Q: What does r²SCAN give for Sc3Ni2Os4 in Cmcm (remark: the magnetic order is undecided)?
A: The total magnetic moment per atom is 0.06 Bohr magnetons per atom.

Task: estimate the r2SCAN+rVV10 result for Po3Se4 in R-3m.
Answer: total magnetic moment per atom 0.00 Bohr magnetons per atom

Task: estimate the HSE06 result for BiGaO3 in R3c.
Answer: total magnetic moment per atom 0.00 Bohr magnetons per atom

Q: What does rev-vdW-DF2 give for C2F4 in P2_1/c?
A: The total magnetic moment per atom is 0.00 Bohr magnetons per atom.

Task: estimate the r2SCAN+rVV10 result for ScSbTe in P4/nmm.
Answer: total magnetic moment per atom 0.00 Bohr magnetons per atom

Q: What does OFR2 give for Cr3PdN in Pm-3m (remark: the magnetic order is undecided)?
A: The total magnetic moment per atom is 0.30 Bohr magnetons per atom.

Q: What does r²SCAN give for VRuB2 in Pmc21 (remark: the magnetic order is undecided)?
A: The total magnetic moment per atom is 0.00 Bohr magnetons per atom.

Task: estimate the r2SCAN+rVV10 result for CdIn2Cl6 in R3.
Answer: total magnetic moment per atom 0.00 Bohr magnetons per atom

Task: estimate the r²SCAN result for BaRu4O8 in I4/m.
Answer: total magnetic moment per atom 0.00 Bohr magnetons per atom

Q: What does r²SCAN give for Li5Pd4Pt in R-3m?
A: The total magnetic moment per atom is 0.00 Bohr magnetons per atom.

Q: What does PBEsol give for Hf3Si2N3 in I4/mmm?
A: The total magnetic moment per atom is 0.00 Bohr magnetons per atom.

Q: What does HSE06 give for pyrochlore Pb2Ta2O7 in Fd-3m?
A: The total magnetic moment per atom is 0.00 Bohr magnetons per atom.

Q: What does r2SCAN+rVV10 give for Cs2KBiF6 in Fm-3m?
A: The total magnetic moment per atom is 0.00 Bohr magnetons per atom.

Q: What does r²SCAN give for Ta4CN3 in Pm-3m?
A: The total magnetic moment per atom is 0.00 Bohr magnetons per atom.

Q: What does r2SCAN+rVV10 give for KPbO3 in Pm-3m?
A: The total magnetic moment per atom is 0.20 Bohr magnetons per atom.

Q: What does r²SCAN give for hawleyite (CdS)?
A: The total magnetic moment per atom is 0.00 Bohr magnetons per atom.